Simulation summary

compound	system	functional	remark	initial-state O 1s binding energy relative to the average for oxygen in the defect-free film [eV]	O 1s binding energy shift without final-state effects, relative to the same atom in the absence of the defect [eV]
InGaZnO$_4$ (amorphous, low density, 4.75 g/cm³)	O atom (bonded to 1 In and 2 Ga; 3.08 Å from the defect) at an O vacancy (charge 0; the missing O was bonded to 1 Ga and 2 Zn; nearest metals Ga at 1.5 Å, Zn at 1.7 Å, Zn at 2.8 Å, In at 3.1 Å and Ga at 3.6 Å)	r²SCAN	not checked against measurements; a learned potential made the glass; with the core hole its sign may differ	-0.06	-0.19